Calculated properties

| Formula | Space group | Case | Theory | Remark | Substitutional energy [eV] |
|---|---|---|---|---|---|
| Al2Cu2HfPd2Zr | P-4m2 | silicon at the aluminum position (site 1 of 2), 1/8 substitution | r2SCAN | - | 0.5 |
| ScRhAu2 | P4/mmm | Lu substituting for Sc, 1 in 8 | HSE06 | - | 0.0 |
| GeSi11 | R3 | aluminum at the germanium position, 1/4 substitution | PET-OMat-S (machine-learned potential) | - | 0.5 |
| Cu7LaO12 | Im-3 | zinc at the copper position (6-fold site), 1/14 substitution | HSE06 | doubtful: it includes the strain energy of another functional's geometry | -2.2 |
| CsGaSe2 | C2/c | chlorine at the selenium position, 1/16 substitution | HSE06 | - | 0.5 |
| Ca4Bi6O13 | Pm | Ba substituting for Ca, 1 in 8 | r2SCAN | - | 0.9 |
| La4CuZn | P4/mmm | Ni substituting for Cu, 1 in 4 | r2SCAN | - | 0.0 |
| AuAgS4 | P2/c | Se substituting for S (site 1 of 2), 1 in 16 | LDA | doubtful: it includes the strain energy of another functional's geometry | 0.3 |
| Nb3S | C2 | selenium at the sulfur position, 1/8 substitution | HSE06 | - | 0.9 |
| Mg5Si3 | Fmmm | germanium at the silicon position (5-fold site), 1/12 substitution | PBEsol | - | -0.2 |
| Cd7S3Se2Te2 | Imm2 | bromine at the tellurium position, 1/4 substitution | PBEsol | - | 0.1 |
| AuMg2Sn | P4/mmm | silver at the gold position, 1/8 substitution | LDA | doubtful: it includes the strain energy of another functional's geometry | 0.8 |
| TiTaMoAl | P4mm | Hf substituting for Ta, 1 in 8 | MS1 | doubtful: it includes the strain energy of another functional's geometry | 0.0 |
| lanthanum diselenide | P21/c | sulfur at the selenium position (next to 1 Se), 1/16 substitution | SevenNet-0 (machine-learned potential) | - | 0.0 |
| Cu3SbSe4 | I-42m | scandium at the antimony position, 1/4 substitution | PBEsol | - | -2.9 |
| C2CuGaHf4 | P-6m2 | nickel at the copper position, 1/4 substitution | PET-OMat-S (machine-learned potential) | - | -0.2 |
| BaCa3Pd | I4mm | nickel at the palladium position, 1/5 substitution | HSE06 | doubtful: it includes the strain energy of another functional's geometry | 1.6 |
| kotulskite (palladium monotelluride) | - | selenium at the palladium position, 1/16 substitution | PBEsol | - | 1.5 |
| Cu2GaInTe4 | I-42m | cadmium at the indium position, 1/4 substitution | HSE06 | doubtful: it includes the strain energy of another functional's geometry | 0.5 |
| AgF6Ru | P-31c | cobalt at the ruthenium position, 1/6 substitution | r2SCAN+rVV10 | - | 1.2 |
| CoCu3Ti4 | P4mm | molybdenum at the titanium position (site 1 of 3), 1/16 substitution | vdW-DF-cx | doubtful: it includes the strain energy of another functional's geometry | 0.2 |
| Sc3In3Ga2N8 | P2/m | Mg substituting for Ga (site 2 of 2), 1 in 4 | HSE06 | doubtful: the cell isn't fully relaxed | -0.2 |
| Ni2PtSi3 | R3m | aluminum at the silicon position (site 1 of 3), 1/12 substitution | LDA | doubtful: it includes the strain energy of another functional's geometry | -0.5 |
| A15 Ta3Au | Pm-3n | V substituting for Au, 1 in 8 | r2SCAN+rVV10 | - | -0.8 |